DFT results

## TaW4Al6 (Amm2)
DFT (r2SCAN) results
W–neighbour distance averaged over the 13 closest atoms: 2.849 Å